formula; case; method; remark; avg. bond length (stretching bonds) [Å]
(101) surface of α-cristobalite SiO2 with 4.9 Q³ silanols/nm²; band of the O-H stretch of OH bonded to Si (2 modes per cell) at the reacting site before the step O-H* + Hf(NEtMe)4 → O-Hf(NEtMe)3* + HNEtMe, computational cell 1.6 nm² in area; DFT (PBEsol); -; 0.979
H/Si(100)-(2×1) at 1 ML coverage (one H on each dimerized Si); band of the antisymmetric C-H stretch of CH3 bonded to Al (4 modes per cell) at the reacting site after the step Si-H* + AlMe3 → Si-AlMe2* + CH4, computational cell 1.2 nm² in area; DFT (PBEsol); the product may have lower forms; 1.105